Computed values

Calculations on La3Mg4Lu (P4/mmm) with DFT (r2SCAN) yield an a of 3.884 Å, a lattice parameter c of 15.86 Å, a volumetric mass density of 4.781 g/cm³, a mean distance to the closest neighbouring atom of 3.359 Å, a distance from lanthanum to the closest atom in its first coordination shell of 3.422 Å and a longest La–X distance (X = first-shell neighbor) of 4.103 Å.

With DFT (r2SCAN), we obtain for Cu₂Ca₃O₄Cl₂ (I4/mmm) (-1% biaxial strain in the (100) plane) a density of states N(E) averaged over approximately EF ± 0.4 eV of 0.141 states/eV per atom, a strain energy of 1.464 meV/atom and an average in-plane normal stress (+ tensile, − compressive) of -1.394 GPa.

Calculations on Sr3NiAs2O9 (P-3m1) (on the lattice of Sr3NiSb2O9) with DFT (r2SCAN) yield a magnetic moment per atom of 0.1 Bohr magnetons per atom.

Calculations on Ga₂Cu₂S₃Te (C2) with PBEsol+D3(BJ) yield a ΔHf of -0.5 eV atom⁻¹.

Calculations on Ga₅FeOs₄ (P4/mmm) (+1.6% biaxial strain in the (110) plane) with r2SCAN-L yield a density of states N(E) averaged over approximately EF ± 0.2 eV of 0.819 states/eV per atom, a spin polarization near EF of -19.78 % and a max. atomic spin moment ms of 1.815 μ_B.

With rVV10, we obtain for C₁₃H₁₀N₄O₅ (C2) (+1.5% biaxial strain in the (010) plane) a strain energy of 0.447 meV/atom and an average in-plane normal stress (+ tensile, − compressive) of 0.483 GPa.

Calculations on Al₆Cu₂CoIr (P3m1) with PET-OMat-S (machine-learned potential) yield a cell volume per atom of 15 Å^3/atom.

Calculations on Ti₂Zr₂Si₃GeTe₄ (Pm) with DFT (PBEsol) yield a cell volume per atom of 20 Å^3/atom.

With mBEEF, we obtain for CuMn₃ (Pmmn) (remark: doubtful) a density of states N(E) averaged over approximately EF ± 0.2 eV of 0.718 states/eV per atom, a spin polarization near EF of -39.26 % and a max. atomic spin moment ms of 3.009 μ_B.

With r2SCAN+D3(BJ), we obtain for As₂SSe₂ (C2/m) (at 2 GPa) a me* of 0.15 m_0.

With DFT (PBEsol), we obtain for Co₂FeB (Pnma) (-0.5% biaxial strain in the (100) plane) a magnetic moment per atom of 1.1 Bohr magnetons per atom.

With DFT (PBEsol), we obtain for CoAg₂SiTe₄ (I-42m) a calculated E_gap of 0.0 eV.